## TiWNbC3 (#156)
N12 results
formation energy: -0.5 eV/atom

## InGaBP3 (P3m1), -1% uniaxial strain along [0001]
DFT-PBEsol results
a-axis length: 3.735 Å
unit cell dimension c: 9.275 Å
ρ_calc: 4.271 g/cc
mean distance to the closest neighbouring atom: 2.192 Å
shortest center-to-vertex distance in the B coordination polyhedron: 1.931 Å
first-shell B bond distance (max.): 1.931 Å

## InTaO4 (Cmmm), +1% uniaxial strain along [100]
DFT-PBEsol results
wavenumber of the lowest-lying optical phonon at the Brillouin zone centre (negative if imaginary): 65.25 cm⁻¹
orientation-averaged phonon thermal conductivity at 300 K: 16.54 W/m·K
directionally averaged lattice thermal conductivity at 300 K without isotope scattering: 16.56 W/m·K

## Cd3Hg2S4Te (#160)
DFT (r2SCAN) results
remark: without LO-TO splitting
top zone-centre optical mode: 285 cm⁻¹

## SrZn2P2 (#164)
rev-vdW-DF2 results
CBM effective mass: 0.15 m_e

## Mg2Hg4SeS5 (#8)
DFT-PBEsol results
remark: doubtful: it relaxed to a cell whose proportions differ from the given one's by over 8%
atomic volume: 25 Å^3/atom

## MnTiF6 (R-3)
rev-vdW-DF2 results
remark: doubtful: it includes the strain energy of another functional's geometry
formation energy: -3.1 eV/atom

## Mg2Hg3O5 (#139)
DFT (r2SCAN) results
ρ_calc: 9.415 g/cc
mean distance to the closest neighbouring atom: 2.232 Å
a-axis length: 3.290 Å
unit cell dimension c: 23.80 Å
average nearest-neighbor distance at the 6-coordinate Hg site: 2.393 Å

## Zn2F3I (#8)
PET-MAD-S 1.6+D3(BJ) (machine-learned potential) results
wavenumber of the lowest-lying optical phonon at the Brillouin zone centre (negative if imaginary): -28.31 cm⁻¹

## SbAsOS2 (#36)
BEEF-vdW results
remark: doubtful: it relaxed to a cell whose proportions differ from the given one's by over 8%
atomic volume: 24 Å^3/atom

## VAl (R-3m)
rSCAN results
remark: doubtful: it includes the strain energy of another functional's geometry
formation energy: -0.1 eV/atom

## ScTiNO2 (I212121)
DFT (r2SCAN) results
harmonic average of the effective mass of holes over crystal directions: 0.869 m_e

## MgBi2Te4 (#166)
r²SCAN+D3(BJ) results
remark: without LO-TO splitting
top zone-centre optical mode: 216 cm⁻¹

## BaHfAs2O8 (#12), on the lattice of BaHfP2O8
DD-r²SCANH results
calculated minimum direct energy gap: 8.004 eV

## CsYIn2Br5Cl (P1)
DFT-PBEsol results
total (electronic + ionic) dielectric constant: 11

## BaCaLi2P2 (#164)
PET-OMAD-S (machine-learned potential) results
atomic volume: 21 Å^3/atom